Computed values

compound, system, method, remark, result
gaseous SiF2(OH), name: difluoro(hydroxo)silicon, CCSD(T)//ωB97X-D3(BJ), not checked against measurements, VIE 9.73 eV; ionization energy (adiabatic) 8.20 eV; electron affinity (vertical) 1.27 eV; electron affinity E(optimized neutral) − E(optimized anion) 2.03 eV; negative-ion vertical detachment energy 2.97 eV
a-SiC:H with 42 at.% H (modeled as Si40C44H60), "reaction Si-C + HF → Si-F + H-C of one molecule with one Si-C bond, mean of representative bonds, n = 3", r2SCAN+rVV10, this method missed its lab check on reaction energies; the glass is a bond-switching model, "energy change on reaction, starting from the free gas and the gas-free glass (negative when favoured) -0.30 eV"
the gas-phase dissociation RuI3 → RuI2 + I, -, r2SCAN-D4//ωB97X-D3(BJ), not checked against measurements, bond cleavage energy at 0 K 1.96 eV
beta-Ga2O3, "C atom occupying an O lattice site, oxygen site having 3 gallium neighbours, mean distance 1.91 Å, excess of spin-up over spin-down worth 0 μB at charge +4 and 1 μB at charge +3, charge +4 relaxed to a metastable form", DFT-HSE06, it has rearranged away from the named sites; one charge is never the lowest (negative U); an unsure charge correction; such values missed their lab check, "Franck–Condon shift d_FC in charge state +4, from the geometry of charge state +3 1.59 eV; dimensionless Huang–Rhys coupling constant S for the defect relaxing in charge state +4 from its charge +3 geometry 42; effective vibrational energy ħΩ of the charge +4 state along the +4/+3 configuration coordinate 34 meV; Franck–Condon shift d_FC in charge state +3, from the geometry of charge state +4 1.45 eV; dimensionless Huang–Rhys coupling constant S for the defect relaxing in charge state +3 from its charge +4 geometry 35; effective vibrational energy ħΩ of the charge +3 state along the +4/+3 configuration coordinate 37 meV"
clean anatase TiO2(101) with adsorbed HfCl4, "undissociated, 0.86 molecules/nm²", RPA+rSE@PBEsol//r2SCAN+rVV10, not checked against measurements, adsorption energy (negative if bound) -3.20 eV
boron-doped wurtzite AlN (8.33% of cation sites), "fully relaxed, single Al44B4N48 SQS, single domain", DFT-HSE06, not checked against measurements, "stress-form piezoelectric constant (e33) 1.44 C m⁻²; stress-form piezoelectric constant (e31) -0.56 C m⁻²; stress-form piezoelectric constant (e15) -0.26 C m⁻²; piezoelectric modulus e31,f of a laterally clamped film -0.98 C m⁻²"
silylation channel of the gas-phase SiH2Cl2 + Si2H6 reaction leading to SiH3SiH2Cl + SiH3Cl, -, PW6B95-D3(BJ)//ωB97X-D3(BJ), not checked against measurements, 298 K reaction enthalpy 8.4 kJ mol⁻¹
an isolated pair of neutral Pd and Cd atoms, "lowest electronic state found, head-on collision, by centre-of-mass energy", scalar-relativistic Hartree-Fock, not checked against measurements, apsis of the collision at 1 eV 2.189 Å; apsis of the collision at 3 eV 2.001 Å; apsis of the collision at 10 eV 1.755 Å; apsis of the collision at 30 eV 1.509 Å; apsis of the collision at 100 eV 1.215 Å; apsis of the collision at 300 eV 0.952 Å
CO⁺ + AlF3 + 2e⁻ fragmentation channel of gas-phase AlF3(CO) under electron impact, -, r2SCAN-D4//ωB97X-D3(BJ), not checked against measurements, thermodynamic threshold energy at 0 K 14.50 eV
[Pd(OH)4]²⁻ in aqueous solution, "square planar, S = 0", ωB97M-V/SMD//B3LYP-D4 with no outer waters, -, E(HOMO) -8.207 eV; LUMO energy (may be a diffuse state) 0.993 eV; solvation free energy (continuum model) -947.9 kJ mol⁻¹; total dipole moment (COM origin) 0.05 D
amorphous In-Ga-Zn oxide (In:Ga:Zn = 4:1:1), "13 non-hydroxyl O atoms (those within 4 Å of the defect) at interstitial H (charge +1; as a hydroxyl; nearest metals In at 2.3 Å, In at 2.6 Å, Zn at 2.6 Å, In at 2.6 Å and In at 2.8 Å)", DFT-r2SCAN, "not checked against measurements; a learned potential made the glass; without the cell's charged background, about 0.2 eV higher per unit of positive charge", "mean O 1s binding energy shift in the initial-state approximation, relative to the same atoms without the defect 0.12 eV"
"slab model of the tetragonal ZrO2 (112) surface (P42/nmc, free-standing, 8 cation layers)", "orientation given for a 3.6 × 3.6 × 5.2 Å bulk cell, each surface with 1 NH in place of 1 O per 37 Å²", r2SCAN+rVV10, not checked against measurements; it may have no barrier to the lower form; only metastable, "relative change in interlayer spacing from the bulk value for cation layers 1 and 2 (layer 1 at the surface, mean of the two faces) -14.4 %; relative change in interlayer spacing from the bulk value for cation layers 2 and 3 (layer 1 at the surface, mean of the two faces) 7.6 %; relative change in interlayer spacing from the bulk value for cation layers 3 and 4 (layer 1 at the surface, mean of the two faces) -1.9 %; relative change in interlayer spacing from the bulk value for cation layers 4 and 5 (layer 1 at the surface, mean of the two faces) 0.4 %"
PH on Al/Ir-terminated IrAl(110), -, r2SCAN+rVV10//rev-vdW-DF2, the same calculation in rev-vdW-DF2 missed its lab check, "E_f (vs. PH3(g), H2(g)) -1.60 eV"
"InGaZnO4 (amorphous, low density, 5.24 g/cm³)", "Zn atom (bonded to 4 O at 1.94 to 2.04 Å), melt-quench model no. 7, without defects", r2SCAN with semicore states, such values missed their lab check; a learned potential made the glass, ⁶⁷Zn C_Q -8.9 MHz
4H-SiC, "Hg atom occupying a Si lattice site, Si(h) site, total magnetization 3 μ_B (q = +1) and 2 μ_B (q = 0)", DFT-HSE06, such values missed their lab check, "Franck–Condon shift d_FC in charge state +1, from the geometry of charge state 0 0.26 eV; dimensionless Huang–Rhys coupling constant S for the defect relaxing in charge state +1 from its charge 0 geometry 5.8; effective vibrational energy ħΩ of the charge +1 state along the +1/0 configuration coordinate 34 meV; Franck–Condon shift d_FC in charge state 0, from the geometry of charge state +1 0.28 eV; dimensionless Huang–Rhys coupling constant S for the defect relaxing in charge state 0 from its charge +1 geometry 5.9; effective vibrational energy ħΩ of the charge 0 state along the +1/0 configuration coordinate 37 meV"
polar orthorhombic (Pca21) HfO2 with Gd on 12.5% of the cation sites and Ta on 12.5% of the cation sites, "stress-free, one quasi-random Hf24Gd4Ta4O64 cell, single domain, axis 1 the long one and 3 along the polarization as counted from fluorite", r2SCAN+rVV10, not checked against measurements, elastic constant C11 359 GPa; elastic constant C22 392 GPa; elastic constant C33 367 GPa; elastic constant C23 128 GPa; elastic constant C13 107 GPa; elastic constant C12 144 GPa